Simulation summary

PBEsol gives the (311) surface plane of β-cobalt metal (10.4 Å film) a net magnetization of 1.7 μB per atom. r2SCAN predicts that monoclinic W<sub>3</sub>MoS<sub>4</sub>Se<sub>4</sub> [Pm] (remark: doubtful: it includes the strain energy of another functional's geometry) has a formation energy from the elements of -0.8 eV per atom. PBE gives orthorhombic HfWO<sub>4</sub> [Cmmm] (remark: doubtful: it includes the strain energy of another functional's geometry) a formation energy from the elements of -2.5 eV per atom. PBE+D3(BJ) gives a phosphorus dopant on a sulfur site (P<sub>S</sub>) in hexagonal Al<sub>2</sub>SeS [P-6m2] (1 in 8) (remark: doubtful) a total magnetization of the cell of 0.997 Bohr magnetons. SevenNet-0+D3(BJ) (machine-learned potential) predicts that a two-dimensional crystal of rhombohedral Zn<sub>2</sub>PI [R3m] (1 layer) has a cleavage energy of 0.3 J m⁻². LDA gives neutral antisite silicon on the germanium sublattice (Si<sub>Ge</sub>) (site 2 of 9) in monoclinic Ge<sub>9</sub>Si [Cm] (30-atom cell) a mean outward relaxation of the nearest neighbours around the defect of -0.037 Å and a max. displacement of host atoms of 0.039 Å. HSE06 predicts that cubic MnS (manganous sulfide) [Fm-3m] has a largest single-site spin moment (m<sub>max</sub>) of 4.143 Bohr magnetons. In the lab, MnS (α, Fm-3m) shows an ordered moment of 5 μB (for Mn, low temperature, neutron diffraction). PBE predicts that the (11-20) surface of Ge2SiC [R3m] (5.3 Å film) has a WF of 4.5 eV. PBE+D3(BJ) gives neutral antisite sulfur on the molybdenum sublattice (S<sub>Mo</sub>) in hexagonal NbMo<sub>2</sub>SnS<sub>8</sub> [P-6m2] (36-atom cell) a near-Fermi-level density of states (DOS, window half-width ≈ 0.4 eV) of 0.337 states/eV per atom. r2SCAN gives the (010) surface plane of monoclinic HfTiO<sub>4</sub> (hafnium titanate) [Pc] (4.9 Å film) (remark: doubtful: it includes the strain energy of another functional's geometry) a specific surface energy of 0.9 J m⁻². PBEsol predicts that the (11-20) surface of KNaI2 [R-3m] (7.1 Å film) has a calculated minimum vertical band gap of 3.236 eV. PBE0@PBE predicts that a sheet of Bi2Sb2SeTeS4 (remark: doubtful) has an IP of 6.1 eV. LDA predicts that a two-dimensional crystal of rhombohedral GeSb<sub>2</sub>SeTe<sub>3</sub> [R3m] (2 layers) (remark: doubtful) has a WF of 4.4 eV. PBEsol predicts that orthorhombic TiNbSi<sub>4</sub> [F222] has a cell volume per atom of 14 Å³/atom. PBE predicts that a neutral vacancy on the rubidium sublattice (V<sub>Rb</sub>) in perovskite-type rubidium niobate [Amm2] (30-atom cell) (remark: doubtful) has a total magnetization of the cell of 0.136 Bohr magnetons and a largest single-site spin moment (m<sub>max</sub>) of 0.017 Bohr magnetons. rev-vdW-DF2 gives the (10-10) surface plane of rhombohedral CoAl (cobalt monoaluminide) [R-3m] (6.2 Å film) (remark: doubtful: it includes the strain energy of another functional's geometry) a specific surface energy of 1.7 J m⁻².